{"formula": "BaCuBSe3", "sg": "C2/m", "case": "(001) surface, 7.1 Å film", "xc": "r²SCAN+D4+SOC", "ionisation energy [eV]": 4.38}
{"formula": "MgSc3N", "sg": "P1", "case": "As substituting for N (site 2 of 2), 1 in 6", "xc": "OFR2", "remark": "doubtful: it includes the strain energy of another functional's geometry", "energy of substitution [eV]": 2.99}
{"formula": "sillimanite (Al2SiO5)", "case": "As-on-O substitution (As_O) (next to 1 Si), 1 in 20", "xc": "optB88-vdW", "total magnetic moment per cell [Bohr magnetons]": 1, "max. atomic spin moment ms [Bohr magnetons]": 0.584}
{"formula": "Mg3Zn5S5Te3", "sg": "P3m1", "case": "neutral Zn vacancy (site 3 of 5), 48-atom cell, from the pure elements", "xc": "DFT (PBEsol)", "energy of formation [eV]": 3.41}
{"formula": "AlB2-type TaB2", "case": "Te-on-B substitution (Te_B), 1 in 16", "xc": "r²SCAN+SOC", "density of electronic states g(E) within roughly 0.4 eV on either side of the Fermi level [states/eV per atom]": 0.333}
{"formula": "orthorhombic SrLi2AsH(100) surface", "sg": "No. 63", "case": "4.2 Å film", "xc": "DFT-LDA", "ionisation energy [eV]": 3.73}
{"formula": "rhombohedral Cr4V3", "sg": "No. 148", "case": "Ta-on-vanadium substitution (Ta_V), 1 in 12", "xc": "N12", "density of electronic states g(E) within roughly 0.4 eV on either side of the Fermi level [states/eV per atom]": 0.915}
{"formula": "tetragonal In4CuAg3Te8", "sg": "No. 81", "case": "Si-on-In substitution (Si_In) (site 2 of 3), 1 in 8", "xc": "DFT (r2SCAN)", "calculated largest energy gap near the Fermi level [eV]": 0.300, "calculated energy separation between the highest filled and lowest empty states [eV]": 0.000}
{"formula": "tetragonal Cu3Pt4", "sg": "No. 139", "xc": "SevenNet-l3i5 (machine-learned potential)", "B0 [GPa]": 217}
{"formula": "Sr8RhAu2", "sg": "C2/m", "case": "(110) surface, 7.6 Å film", "xc": "hybrid DFT (HSE06)", "remark": "doubtful: it includes the strain energy of another functional's geometry", "surface energy γ [J m-2]": 0.44}
{"formula": "tetragonal Ga2AgLiS4", "sg": "No. 82", "case": "neutral vacancy on the Ag sublattice (V_Ag), 32-atom cell, from the pure elements", "xc": "DFT (PBEsol)", "energy of formation [eV]": 1.47}
{"formula": "cubic Na3TeF", "sg": "No. 221", "case": "S-on-Te substitution (S_Te), 1 in 8", "xc": "hybrid DFT (HSE06)", "remark": "doubtful: it includes the strain energy of another functional's geometry", "energy of substitution [eV]": 0.13}